First-principles data

| formula | symmetry | system | method | remark | result |
|---|---|---|---|---|---|
| La/Mo-codoped HfO2 in the antipolar Pbca phase, 12.5 cation% La and 6.25 cation% Mo | - | fully relaxed, single Hf26La4Mo2O64 SQS | DFT-r2SCAN | not checked against measurements | energy relative to the polar Pca21 phase 7.2 meV per formula unit |
| germanium vacancy (V_Ge) near the interface of SiO2 with (001)-oriented Si0.75Ge0.25 biaxially strained to match silicon | - | 2.1 Å from interface 1 on the Si0.75Ge0.25 side, at a site with 1 Ge and 3 Si nearest neighbours | DFT-r2SCAN | one site in one model; shallow levels aren't counted; the defect moves or rebonds away from this site; includes a wider rearrangement of the stack; a lower state of another sort isn't counted | stable charge with the Fermi level at the VBM of Si0.75Ge0.25 0.00 e; stable charge with the Fermi level at the CBM of Si0.75Ge0.25 -2 e |
| polar Pca2₁ Hf0.5Zr0.5O2 with cation-site fractions of 6.25% Gd and 6.25% Ta | - | σ = 0, Hf14Zr14Gd2Ta2O64 SQS (one configuration), lowest path found for P reversal of 32 f.u., no constraint on the path | DFT (LDA) | not checked against measurements; its saddle is one of uniform reversal | switching barrier 39.9 meV per formula unit |
| Ga in place of Zn at the 180° domain wall on (21-30) in wurtzite ZnO | - | an IDB* with a kink every 2½ cells, whose step moves those kinks, charge +1, one defect per 89 Å² of wall | PBEsol on r2SCAN+rVV10 geometries | not checked against measurements; uncorrected for its images' field, which can attract the wall | binding energy to the wall (positive if they attract) 0.081 eV; size of its energy difference between the two domains 0.001 eV |
| clean Ru(0001) surface | - | reaction HfCl4 → HfCl3* + Cl* at a full inhibitor layer of 1,2,4-triazole (bound by triazole → C2H3N3*; 3.8 per nm²), cell footprint 1.57 nm² | optB88-vdW//r2SCAN+rVV10 | not checked against measurements; an unconfirmed saddle; the inhibitors move aside, over an unknown barrier | transition-state energy (relative to the separated reactants) -1.55 eV; activation barrier (from the adsorbed state) 0.79 eV; shift of the transition-state energy by the inhibitor (inhibited less uninhibited surface, each at its best site) 0.69 eV |
| Ca-doped SrHfO3 perovskite (2 Ca replacing Sr per 8 f.u.) | - | one quasi-random realization, no residual stress | DFT (LDA) | not checked against measurements | energy relative to 0.75 perovskite SrHfO3 + 0.25 perovskite CaHfO3 37.8 meV per formula unit |
| *RhCl(CO)2 → *Rh(CO)2 + *Cl on Rh(111) predosed with chlorine to 6.0 atoms nm⁻² | - | 1.01 nm² of surface per periodic cell | optB88-vdW//rev-vdW-DF2 | the same calculation in rev-vdW-DF2 missed its lab check on clean surfaces' barriers; any barrier to entering the layer is left out; no saddle, and the path may rise further | energy of the proposed path's top relative to the gas-phase reactant -0.25 eV |
| β-Si3N4(0001) terminated with 6.0 NH2 and 6.0 NH groups per nm² | - | reaction N-InMe2* + NH3 + NH3 → N-InMe(NH2)* + CH4 + NH3 (co-reactant's ligand exchange; following N-H* + InMe3 → N-InMe2* + CH4; the grafted In is bonded to one N and two NH2 of the surface), cell cross-section 1.50 nm² parallel to the surface | r2SCAN+rVV10 | - | length of the new In-N bond in the product 2.14 Å |
| a-HfAl2O5 | - | reaction Hf-O + H2O → Hf-OH + H-O of one molecule with one Hf-O bond, one reaction site selected for a low transition state, bond length 2.07 Å, 7 O on the attacked Hf, 2 Al and 1 Hf on the leaving O, angles to that bond at O of 103° and 104° | transition-state theory on r2SCAN+rVV10 | not checked against measurements; a learned potential made the glass; other bonds change too; the search is unsure in glasses with a metal; the attacked bond doesn't fully break; includes a lasting rearrangement of the glass; no tunnelling or back reaction | log10 of the rate per bond in s⁻¹ (in equilibrium with the gas at 1 bar, 400 °C) 4.8; log10 of the rate per bond in s⁻¹ (in equilibrium with the gas at 1 bar, 900 °C) 4.9 |
| CF2 adsorption complex on clean Al(111) | - | adsorbed without dissociation, 0.91/nm² | r2SCAN+rVV10 | at best metastable, as a reacted form is lower in r2SCAN+rVV10 | deformation energy of the surface 0.16 eV; deformation energy of the adsorbate 0.24 eV; interaction energy of the deformed adsorbate and surface -2.08 eV; nonlocal dispersion term of the adsorption energy -0.14 eV; zero-point energy change on adsorption 0.04 eV; highest harmonic wavenumber of the adsorbate 981 cm-1 |
| interstitial H at the Σ5 (310)[001] symmetric tilt grain boundary in CsCl-type RuAl | - | 1.18 solute atoms per nm² | RPBE | not checked against measurements | segregation energy from the same sort of site in bulk RuAl (negative if bound) (most stable site) -0.45 eV |
| the reaction SiHOC(CH3)(CHC(CH3)(O))* → acac* + SiH* on Mo(321) | - | acac: acetylacetonate | optB88-vdW//rev-vdW-DF2 | not checked against measurements | reaction energy (each species adsorbed separately) -0.65 eV |
| free-standing ZrO2 slab (parent phase: polar orthorhombic Pca21, orientation: (111), cation layers: 4) | - | 1 O²⁻ relocated to the positive face from the negative face for every 92 Å², 1 by 2 surface cell, polar direction parallel to c | r2SCAN+rVV10 | not checked against measurements; the k-mesh can miss a band edge | ionisation energy (polarization's positive face) 7.02 eV; ionisation energy (polarization's negative face) 6.79 eV; electron affinity (polarization's positive face) 3.09 eV; electron affinity (polarization's negative face) 2.86 eV; calculated band gap (counting any surface states) 3.93 eV |
| gaseous TiCl3(acac)⁻ | - | doublet, anion of: (acetylacetonato)trichlorotitanium | ωB97X-D3(BJ) | - | shortest Ti-Cl distance (center to ligand) 2.307 Å; longest Ti-Cl distance (center to ligand) 2.350 Å; shortest Ti-O distance (center to ligand) 1.994 Å; longest Ti-O distance (center to ligand) 2.127 Å; smallest Cl-Ti-Cl angle 96 degrees; largest Cl-Ti-Cl angle 123 degrees |
| gaseous SeS | - | name: selenium monosulfide | B2GP-PLYP-D3(BJ)//ωB97X-D3(BJ) | the singlet is spin-contaminated, so the true gap is probably about twice this | electronic energy of the singlet relative to the triplet 0.25 eV |
| the reaction C2H5* → C2H4* + H* on Sc/Si-terminated ScSi(010) (axes c < a < b) | - | - | harmonic transition-state theory on RPBE//rev-vdW-DF2 | - | log10 of the forward rate constant in s⁻¹ (200 °C) 6.0; log10 of the forward rate constant in s⁻¹ (300 °C) 7.3; log10 of the forward rate constant in s⁻¹ (400 °C) 8.2; log10 of the backward rate constant in s⁻¹ (300 °C, per site at unit coverages) 9.4 |
| amorphous Al2O3 surface with an OH density of 7.2 nm⁻² | - | etch step *Al + *OH + HCl(g) → *Al-Cl + H2O(g) (HCl turning OH into H2O), simulation cell with a 1.11 nm² cross-section parallel to the surface | rev-vdW-DF2//r2SCAN+rVV10 | not checked against measurements; a higher saddle may lie on the way; one patch of a glass that a learned potential made; the saddle covers only a later part of the step; the surface is metastable, as it has a lower form | activation barrier (from the start of the path) 0.32 eV; transition-state energy (relative to the separated reactants) -0.42 eV; overall barrier (largest rise from any state to a later one, desorption included) 0.33 eV |
| clean Pt(111) surface | - | one impact of a neutral 4 eV Xe atom, at peak projectile force in an impact at 45° to the surface normal on a slab at 0 K, incoming line at perpendicular distances of 1.61 and 1.20 Å from two uppermost Pt atoms | r2SCAN+rVV10 on r2SCAN geometries | not checked against measurements; one trajectory, not a mean | potential energy (relative to the slab at rest and the projectile far away) 0.89 eV |
| OH-terminated SiO2(101) (α-cristobalite, single silanols, 4.9 OH nm⁻²) | - | etch step (*O)2TiF2 + HF(g) → (*O)TiF3 + *OH (HF breaking the Ti-O back bond; once the site has reacted with 1 HF; Ti in place of the reacting Si atom; the site also has a dative bond to *OH), computational cell spanning 1.63 nm² in the surface plane | RPBE//r2SCAN+rVV10 | not checked against measurements; other bonds change too | reaction energy (from the separated reactants to the product, at the best site found) -0.23 eV |
| a-InGaZnO4 (cooling rate 270 K/ps) | - | O atom (of a hydroxyl; neighbours Ga at 1.91 Å (which has 4 O), In at 2.24 Å (5 O), Zn at 2.33 Å (5 O); H at 0.973 Å; 0.97 Å from the defect) at interstitial H (charge -1; as a hydroxyl; nearest metals Ga at 2.5 Å, Zn at 2.6 Å, Ga at 2.6 Å, In at 2.8 Å and Ga at 3.0 Å) | HSE06 ΔSCF on r2SCAN geometries | a learned potential made the glass; metals trap two of the electrons, and in HSE06 such forms are almost never as stable as charge +1; includes a lasting rearrangement of the glass; without the cell's charged background, about 0.2 eV higher per unit of positive charge | core-level O 1s binding-energy shift (relative to its element's mean in the defect-free film) 1.99 eV |
| acid-promoted hydrolysis of the Sn–N linkage in Sn(OH)3-NHSn(OH)3, a molecular model of surface-oxidised tin nitride, by H3O⁺ in the aqueous phase | - | 3 additional explicit water molecules, 1 M etchant, hydrolysis | ωB97M-V/C-PCM//B3LYP-D4 | this method missed its lab check; rough, as its top isn't a saddle; the metal has fewer neighbors than in many solids, so may react far more easily than its film; the metal may hold too few waters; ωB97M-V's barriers on metals are below measured ones; forms with a further bridge, which can be much lower, were left out | Gibbs energy barrier at 25 °C (largest rise from the reactants or any minimum reached first) 53.0 kJ/mol; log10 of the Eyring rate per bond in s⁻¹ (25 °C, 1 mol/L of etchant) 3.5 |
| Sc-substituted wurtzite AlN (8.33% cation-site substitution) | - | (0001) epitaxial film, biaxial strain of +3%, alloy modelled by one Al44Sc4N48 SQS, spatially uniform P reversal passing through hexagonal BN-like layers | DFT-r2SCAN | not checked against measurements | switching barrier 177.8 meV per formula unit; energy of the reversed state relative to the start, with the dopants left in place 0.0 meV per formula unit |
| aqueous half-reaction [Cu(C5H7NO4)(H2O)3] + e⁻ ⇌ [Cu(C5H7NO4)(H2O)]⁻ + 2 H2O | - | ligand, in any protonation state: L-glutamate | r2SCAN-D4/SMD//B3LYP-D4 with no outer waters and a literature proton hydration energy | the same calculation in ωB97M-V/SMD missed its lab check; the method's mean absolute error on like measurements is 0.26 V | standard reduction potential vs SHE -0.30 V |
| AlNi | Pm-3m, #221 | (6 -1 1) surface, unreconstructed, vicinal to Al-ended (100), third lowest-energy edge termination in PBEsol at midway chemical potentials, whose least coordinated atom is Al with 4 neighbours, with 1 more Al atom per period than the crystal and its terraces would have | DFT-PBEsol | not checked against measurements | surface energy (chemical potentials midway between the pure elements' limits) 2.52 J/m2 |